SrAgSn [P63/mmc] was studied in DFT (PBEsol), where its theoretical density equals 6.543 g/cm3, its mean nearest-neighbor separation equals 3.009 Å, its lattice parameter along the a axis equals 4.859 Å, its lattice constant c equals 7.801 Å and its avg. NN distance at the Sr site (12 neighbors) equals 3.417 Å. PtRh [Pmmn] was studied in DFT (r2SCAN), where its theoretical density equals 16.99 g/cm3, its mean nearest-neighbor separation equals 2.691 Å, its lattice parameter along the a axis equals 2.739 Å, its lattice parameter b equals 3.867 Å, its lattice constant c equals 5.500 Å and its avg. NN distance at the Rh site (12 neighbors) equals 2.731 Å.